Calculated properties

| compound | space group | case | theory | result |
|---|---|---|---|---|
| tetragonal GdRuPdSi2(100) slab | I-4m2 | 6.1 Å film | r2SCAN | vacuum work function 4.12 eV |
| cubic ordered ZnSe0.75S0.25 | P-43m | - | PBEsol | mean high-frequency relative permittivity 7.108; zero-frequency electronic refractive index (directional average) 2.666; refractive index difference n_e − n_o 0.000 |